DFT results

Ca$_{2}$Ge$_{2}$NiRu [P$\bar{4}$m2, tetragonal], neutral point defect $\mathrm{Ge_{Ru}}$, 24-atom simulation cell | r2SCAN | near-Fermi-level density of states (DOS, window half-width ≈ 0.4 eV) 0.533 states/eV per atom
Ru2CoPtAl4 [Cmmm], neutral Va(Ru), supercell of 32 atoms | HSE06 | near-Fermi-level density of states (DOS, window half-width ≈ 0.4 eV) 0.235 states/eV per atom | electron spin polarization in an energy window around E$_{F}$ 8.41 % | total magnetic moment per cell 3.748 Bohr magnetons | maximum atom-resolved spin moment 1.551 Bohr magnetons